Calculated properties

We ran DFT (r2SCAN) on B on Si's site next to interstitial C in diamond cubic Si in Fd-3m (charge +1, C3v symmetry, atom: the defect's B, with 1 C and 1 Si as neighbours) (remark: the structure may be metastable in r2SCAN) and found that its largest wavenumber from the one-atom partial Hessian (rest of the lattice frozen) is 1131 cm⁻¹, its middle principal Einstein frequency of the atom with the rest of the lattice held fixed is 322 cm⁻¹ and its single-atom vibrational frequency in the softest direction with all other atoms frozen is 313 cm⁻¹. When a C_{N} center in sinoite (Si2N2O) (charge -1, C1 symmetry, atom: the defect's C, with 3 Si as neighbours) is calculated with HSE06 at r2SCAN's lattice, the largest wavenumber from the one-atom partial Hessian (rest of the lattice frozen) is 1045 cm⁻¹. When P on In's site in bixbyite In2O3 in Ia-3 (charge +2, C2 symmetry, atom: the defect's P, with 4 O as neighbours) is calculated with DFT (r2SCAN), the largest wavenumber from the one-atom partial Hessian (rest of the lattice frozen) is 724 cm⁻¹, the middle principal Einstein frequency of the atom with the rest of the lattice held fixed is 649 cm⁻¹ and the single-atom vibrational frequency in the softest direction with all other atoms frozen is 626 cm⁻¹. When a nearest-neighbor C_{Si}–V_{Si} pair in alpha-quartz SiO2 in P3221 (charge -4, C1 symmetry, atom: the defect's C, with 3 O as neighbours) is calculated with DFT (r2SCAN) (remark: the structure may be metastable in r2SCAN), the largest wavenumber from the one-atom partial Hessian (rest of the lattice frozen) is 1467 cm⁻¹, the middle principal Einstein frequency of the atom with the rest of the lattice held fixed is 1069 cm⁻¹ and the single-atom vibrational frequency in the softest direction with all other atoms frozen is 632 cm⁻¹. When a nearest-neighbor V_{Hf}–H_{i} pair in ordered Hf0.5Zr0.5O2 in Pc (polar orthorhombic phase, Hf and Zr in alternate (001) planes, charge -3, C1 symmetry, atom: the defect's H, with 1 O as neighbours) is calculated with DFT (r2SCAN), the largest wavenumber from the one-atom partial Hessian (rest of the lattice frozen) is 3603 cm⁻¹, the middle principal Einstein frequency of the atom with the rest of the lattice held fixed is 799 cm⁻¹ and the single-atom vibrational frequency in the softest direction with all other atoms frozen is 450 cm⁻¹. When a nearest-neighbor Sc_{Al}–H_{i} pair in wurtzite AlN (charge -1, Cs symmetry, atom: the defect's H, with 2 Al and 1 Sc as neighbours) is calculated with DFT (r2SCAN), the largest wavenumber from the one-atom partial Hessian (rest of the lattice frozen) is 1753 cm⁻¹, the middle principal Einstein frequency of the atom with the rest of the lattice held fixed is 1528 cm⁻¹ and the single-atom vibrational frequency in the softest direction with all other atoms frozen is 1271 cm⁻¹. When a B_{i} center in diamond (C) (charge +1, Cs but nearly C2v symmetry, atom: the defect's B, with 3 C as neighbours) is calculated with DFT (r2SCAN) (remark: the structure may be metastable in r2SCAN), the largest wavenumber from the one-atom partial Hessian (rest of the lattice frozen) is 1402 cm⁻¹, the middle principal Einstein frequency of the atom with the rest of the lattice held fixed is 1125 cm⁻¹ and the single-atom vibrational frequency in the softest direction with all other atoms frozen is 514 cm⁻¹. We ran HSE06 at r2SCAN's lattice on a N_{O} center in α-Al2O3 (charge 0, C2 symmetry, atom: the defect's N, with 4 Al as neighbours) and found that its largest wavenumber from the one-atom partial Hessian (rest of the lattice frozen) is 694 cm⁻¹. We ran PBEsol at r2SCAN's lattice on a nearest-neighbor F_{C}–V_{C} pair in 4H-SiC (4H polytype, charge +3, C1 symmetry, atom: the defect's F, with 2 Si as neighbours) and found that its largest wavenumber from the one-atom partial Hessian (rest of the lattice frozen) is 281 cm⁻¹. When a F_{i} center in hexagonal GaN (charge +1, C1 symmetry, atom: the defect's F, with 1 N and 1 Ga as neighbours) is calculated with DFT (r2SCAN), the largest wavenumber from the one-atom partial Hessian (rest of the lattice frozen) is 628 cm⁻¹, the middle principal Einstein frequency of the atom with the rest of the lattice held fixed is 259 cm⁻¹ and the single-atom vibrational frequency in the softest direction with all other atoms frozen is 103 cm⁻¹. We ran DFT (r2SCAN) on a nearest-neighbor Mg_{Si}–Si_{N} pair in β-Si3N4 (charge -2, C1 but nearly Cs symmetry, atom: the defect's Mg, with 4 N and 1 Si as neighbours) (remark: further local modes may be missing) and found that its largest wavenumber from the one-atom partial Hessian (rest of the lattice frozen) is 545 cm⁻¹, its middle principal Einstein frequency of the atom with the rest of the lattice held fixed is 481 cm⁻¹ and its single-atom vibrational frequency in the softest direction with all other atoms frozen is 290 cm⁻¹. We ran DFT (r2SCAN) on a nearest-neighbor N_{S}–Ta_{Mo} pair in molybdenite (MoS2) in P63/mmc (2H polytype, at the measured lattice, charge 0, Cs symmetry, atom: the defect's N, with 2 Mo and 1 Ta as neighbours) and found that its largest wavenumber from the one-atom partial Hessian (rest of the lattice frozen) is 600 cm⁻¹, its middle principal Einstein frequency of the atom with the rest of the lattice held fixed is 577 cm⁻¹ and its single-atom vibrational frequency in the softest direction with all other atoms frozen is 522 cm⁻¹. We ran DFT (r2SCAN) on a nearest-neighbor H_{i}–H_{i} pair in zinc-blende GaAs (charge 0, Cs but nearly D2d symmetry, atom: one of the defect's two H, with 1 H as neighbours) and found that its largest wavenumber from the one-atom partial Hessian (rest of the lattice frozen) is 2951 cm⁻¹, its middle principal Einstein frequency of the atom with the rest of the lattice held fixed is 628 cm⁻¹ and its single-atom vibrational frequency in the softest direction with all other atoms frozen is 377 cm⁻¹. We ran DFT (r2SCAN) on a N_{i} center in m-HfO2 (charge -1, at a 3-fold site of O, C1 symmetry, atom: the defect's N, with 1 O and 3 Hf as neighbours) (remark: the structure may be metastable in r2SCAN) and found that its largest wavenumber from the one-atom partial Hessian (rest of the lattice frozen) is 695 cm⁻¹, its middle principal Einstein frequency of the atom with the rest of the lattice held fixed is 660 cm⁻¹ and its single-atom vibrational frequency in the softest direction with all other atoms frozen is 506 cm⁻¹. When a nearest-neighbor P_{Ge}–H_{i} pair in diamond-cubic Ge in Fd-3m (at the measured lattice, charge 0, C3v symmetry, atom: the defect's P, with 3 Ge as neighbours) is calculated with DFT (r2SCAN) (remark: the structure may be metastable in r2SCAN), the largest wavenumber from the one-atom partial Hessian (rest of the lattice frozen) is 305 cm⁻¹, the middle principal Einstein frequency of the atom with the rest of the lattice held fixed is 304 cm⁻¹ and the single-atom vibrational frequency in the softest direction with all other atoms frozen is 245 cm⁻¹. When a C_{O} center in monoclinic ZrO2 (charge +3, at a 3-fold site of O, C1 symmetry, atom: the defect's C, with 2 O and 3 Zr as neighbours) is calculated with DFT (r2SCAN), the largest wavenumber from the one-atom partial Hessian (rest of the lattice frozen) is 843 cm⁻¹, the middle principal Einstein frequency of the atom with the rest of the lattice held fixed is 793 cm⁻¹ and the single-atom vibrational frequency in the softest direction with all other atoms frozen is 462 cm⁻¹.